## tetragonal rutile O₂Sn, complex of a N substitutional on O and an Al substitutional on Sn, charge -1, spin 1/2, about C2v symmetry, nucleus: Sn with 6 O at 2.04 to 2.07 Å, 4.78 Å from the atom with the most spin
r²SCAN on HSE06 geometries results
remark: the isotropic part lacks core polarization
isotropic ¹¹⁹Sn hyperfine coupling constant A_iso: 42.3 MHz
anisotropic ¹¹⁹Sn hyperfine coupling constant b (A∥ = a + 2b): 0.86 MHz